- bare (10-10) surface of β-Si3N4, etch step HCl(g) → Cl (on 1 Si) + H (on 1 N) (HCl splitting its H-Cl bond, starting over Si and N), 1.32 nm² surface cell: r2SCAN+rVV10 highest occupied level of the slab relative to the vacuum level before reaction -5.13 eV, pre-reaction lowest unoccupied energy level of the slab with respect to vacuum -3.27 eV, μ⊥(TS) − μ⊥(initial surface) per cell, positive toward the vacuum 0.02 e Å
- F-Si(100) surface (2×1, 1 F on each dimer atom), etch step (*Si)2(*SiF)Si• + HCl(g) → (*Si)2(*SiF)SiCl + H(g) (the dangling bond taking Cl from HCl), 1.18 nm² surface cell: r2SCAN+rVV10 (remark: its k-points omit Γ, so the gap may be too wide) highest occupied level of the slab relative to the vacuum level before reaction -6.46 eV, pre-reaction lowest unoccupied energy level of the slab with respect to vacuum -5.38 eV, E_HOMO − E_vac of the slab (after the step, any gaseous product desorbed) -6.68 eV
- initially bare wurtzite ZnO(10-10) with 3.0 × 10¹⁴ O cm⁻² each replaced by 2 Br, 1.34 nm² surface cell: HSE06//r2SCAN+rVV10 (remark: a rebuilt layer, which a real surface needn't reach) valence band maximum of the slab relative to vacuum -7.45 eV, E_LUMO − E_vac of the slab -4.78 eV
- bare rutile TiO2(110), 1.15 nm² cell: r2SCAN+rVV10 (remark: one edge is a state of the slab's back; sensitive to the slab's thickness) valence band maximum of the slab relative to vacuum -7.53 eV, E_LUMO − E_vac of the slab -5.26 eV
- amorphous Si2N2O with surface concentrations [NH2] = 1.7 nm⁻², [OH] = 3.4 nm⁻² and [NH] = 3.4 nm⁻², etch step (*NH)2(*O)SiF + H2O(g) → (*NH)(*O)SiF(OH) + *NH2 (H2O breaking the Si-N back bond), Si site with initial bond lengths Si–F 1.59 Å, Si–O 1.64 Å, Si–N 1.69 and 1.71 Å, 1.71 Å bond cleaved, 1.18 nm² cell: r2SCAN+rVV10 (remark: one patch of a glass that a learned potential made; one site of one small amorphous model; the surface is metastable, as it has a lower form) highest occupied level of the slab relative to the vacuum level before reaction -5.53 eV, pre-reaction lowest unoccupied energy level of the slab with respect to vacuum -1.09 eV, μ⊥(TS) − μ⊥(initial surface) per cell, positive toward the vacuum -0.04 e Å, Hirshfeld charge on the reacting N atom at the transition state -0.25 e
- diamond (100) surface, initially bare with (2×1) symmetric dimers, with 2.0 × 10¹⁴ F atoms/cm² adsorbed, 1.01 nm² surface cell: r2SCAN+rVV10 (remark: r2SCAN+rVV10's magnetism here may be an artefact; this method missed its lab check on level shifts) valence band maximum of the slab relative to vacuum -6.25 eV, E_LUMO − E_vac of the slab -4.30 eV
- hydroxylated (101) face of α-cristobalite (SiO2) bearing 4.9 Q³ silanols per nm², etch step (*O)3Si(CH3) + H2O(g) → (*O)3Si(OH) + CH4(g) (H2O replacing CH3), 1.63 nm² surface cell: r2SCAN+rVV10 highest occupied level of the slab relative to the vacuum level before reaction -7.98 eV, pre-reaction lowest unoccupied energy level of the slab with respect to vacuum -1.35 eV, μ⊥(TS) − μ⊥(initial surface) per cell, positive toward the vacuum 0.01 e Å
- aminated monoclinic HfO2(001), with 3.8 bridging NH2 and 3.8 bridging OH per nm², after replacing 0.9 NH2 per nm² by Br, 1.05 nm² surface cell: r2SCAN+rVV10 (remark: a rebuilt layer, which a real surface needn't reach; the starting surface has a lower form) valence band maximum of the slab relative to vacuum -5.68 eV, E_LUMO − E_vac of the slab -1.50 eV
- dimerized Si0.5Ge0.5(100)-(2×1) with all dimer atoms singly capped by hydrogen, etch step (*Si)2SiF2 + HF(g) + H2O(g) → (*Si)SiF3 + *SiH + H2O(g) (HF breaking the Si-Si back bond, with H2O as the proton's relay; once the site has reacted with 1 HF), initial d(Si–F) = 1.60 and 1.61 Å, d(Si–Si) = 2.34 and 2.35 Å at the reacting Si, 2.35 Å bond cleaved, 1.22 nm² supercell: r2SCAN+rVV10 (remark: its k-points omit Γ, so the gap may be too wide; one random arrangement of the alloy) highest occupied level of the slab relative to the vacuum level before reaction -5.23 eV, pre-reaction lowest unoccupied energy level of the slab with respect to vacuum -3.52 eV, E_HOMO − E_vac of the slab (after the step, any gaseous product desorbed) -5.35 eV
- amorphous Al2O3 surface with an OH density of 7.2 nm⁻², inhibitor layer of trichloro(propyl)silane (bound by Si(nPr)Cl3 + H* → SiC3H7Cl2* + HCl), 1.11 nm² supercell, coverage of 0.9 molecules/nm²: r2SCAN+rVV10 (remark: one patch of a glass that a learned potential made; the slab has a lower form) highest occupied level of the slab relative to vacuum -6.82 eV, E_CBM − E_vac of the slab -2.24 eV
- H-covered 4H-SiC(0001), neutral N atom on Si's site, 0.98 nm² cell: r2SCAN+rVV10 (remark: includes a rearrangement of the surface; its k-points omit Γ, so the gap may be too wide; the dopant has lost some of that site's bonds) highest occupied level of the slab (with N in the top atomic layer, relative to vacuum) -4.90 eV, lowest unoccupied level of the slab (with N in the top atomic layer, relative to vacuum) -3.58 eV, highest occupied level of the slab (with N in the third atomic layer, relative to vacuum) -4.98 eV, lowest unoccupied level of the slab (with N in the third atomic layer, relative to vacuum) -3.94 eV
- unpassivated MgO(100) surface, 1.41 nm² surface cell: HSE06-D3(BJ)//r2SCAN+rVV10 valence band maximum of the slab relative to vacuum -6.10 eV, E_LUMO − E_vac of the slab -1.22 eV
- Ge(100) slab with H surface coverage of 6.3 atoms per square nanometre, built from the bare p(2×2) surface with buckled dimers, 1.28 nm² surface cell: r2SCAN+rVV10 (remark: this method missed its lab check on level shifts) valence band maximum of the slab relative to vacuum -4.92 eV, E_LUMO − E_vac of the slab -3.54 eV